Computed values

1. detachment of the C(CHCH3)CHCHCHCHCH ring from Ru(cyclo[C(CHCH3)CHCHCHCHCH])* on Ru(0001), with both the ring and Ru remaining adsorbed: rev-vdW-DF2 Ru-C distance in the transition state (breaking bond) 2.18 Å, magnitude of the transition state's imaginary frequency (rigid slab) 73 cm-1, net Bader charge on the adsorbate in the transition state -0.50 e, zero-point correction to the forward barrier -0.02 eV